{"formula": "trigonal Te", "sg": "P3121", "case": "interstitial P", "xc": "DD-RSH-CAM", "remark": "an unsure finite-size correction; a lower state may be missing; spin-orbit coupling matters here, and is left out; this method missed its lab check", "transition level below conduction band (+1/-1) [eV]": 0.17}
{"formula": "V_O defect in amorphous In-Ga-Zn oxide, In/Ga/Zn = 3/1/1", "case": "mean across sites", "xc": "DD-PBE0", "remark": "a learned potential made the glass; not checked against measurements; some of its traps are shallow in r2SCAN, and may ionise in a larger cell; leaves out sites that trap nothing; at some sites another trap is over 1 eV lower", "transition level below conduction band (+2/0) [eV]": 0.04, "transition level below conduction band (+2/0, after any downhill hop at each charge) [eV]": -0.14, "transition level below conduction band (+2/0, with both charges kept at one site) [eV]": 0.12}
{"formula": "O2 interstitial in amorphous In-Zn oxide with a cation ratio of In:Zn = 1:1", "case": "at a site beside a void where it rests at charge 0 as a triplet O2 molecule, with O bonded to no metal, and O bonded to In at 2.41 Å, In at 2.62 Å", "xc": "r²SCAN", "remark": "a learned potential made the glass; not checked against measurements, and a related check on crystals missed; one site in one model; in a larger cell the conduction band may take its electrons", "transition level below conduction band (0/-2) [eV]": 0.19, "transition level below conduction band (-1/-2) [eV]": -0.17}
{"formula": "interstitial H in amorphous Sn-Zn oxide (Sn:Zn = 1:1)", "case": "155-atom sample no. 2", "xc": "HISS", "remark": "a learned potential made the glass; not checked against measurements; corrected for the glass's own relaxation", "transition level below conduction band (+1/-1, between each charge's most stable site, counting only the hydride at -1) [eV]": -0.51}